Task: estimate the r2SCAN result for Fe13Co3 (space group P4/mmm).
Answer: average volume per atom 12 A^3/atom

Task: estimate the r²SCAN+rVV10 result for Ga2MgTe4 (space group I-4).
Answer: average volume per atom 32 A^3/atom

Task: estimate the r²SCAN+rVV10 result for CdTbRbTe3 (space group Cmcm).
Answer: average volume per atom 35 A^3/atom

Task: estimate the r²SCAN+rVV10 result for ZnMg2As2 (space group P3m1).
Answer: average volume per atom 20 A^3/atom

Q: What does r2SCAN give for WTi2 (space group P-3m1)?
A: The average volume per atom is 16 A^3/atom.

Q: What does r2SCAN give for MnLaSbO (space group P4/nmm)?
A: The average volume per atom is 22 A^3/atom.

Q: What does r²SCAN+rVV10 give for GaLa3O6 (space group Cmc2_1)?
A: The average volume per atom is 16 A^3/atom.

Q: What does r²SCAN+rVV10 give for ZrLa3O (space group Pm-3m)?
A: The average volume per atom is 26 A^3/atom.